DFT results

Q: What does r2SCAN give for tetragonal Sr2Ge3Al5 (P-4m2, #115)?
A: The computed band-gap energy is 0.00 eV.

Q: What does PBEsol give for orthorhombic Sn3Si6C (Imm2, #44) (+3% equibiaxial strain in (001))?
A: The V/N is 22.2 Å³ per atom.

Task: estimate the PET-OMat-S (machine-learned potential) result for trigonal Al2GaN3 (P3m1, #156) (-1% equibiaxial strain in (0001)).
Answer: V/N 10.8 Å³ per atom

Q: What does PET-OMAD-S (machine-learned potential) give for LiHfPtTl (F-43m)?
A: The bulk modulus is 133 GPa.

Task: estimate the HSE06 result for tetragonal ZnBaAsF (P4/nmm, #129) (constrained to the SrZnAsF lattice).
Answer: computed band-gap energy 0.98 eV

Task: estimate the r2SCAN result for orthorhombic SrO2 (Immm, #71) (under uniaxial strain of +2% in the [100] direction, other dimensions fixed).
Answer: strain energy per atom 2.179 meV atom⁻¹ and uniaxial stress (tension positive) 2.622 GPa

Q: What does HSE06 give for trigonal HfLu2N3 (P-3m1, #164)?
A: The V/N is 12.7 Å³ per atom.

Q: What does PBEsol give for orthorhombic GaAgAuY (Imm2, #44)?
A: The electronic density of states near the Fermi level (within about 0.4 eV) is 0.365 states/eV per atom and the ω_max(Γ) of the simulation cell is 182.6 cm⁻¹.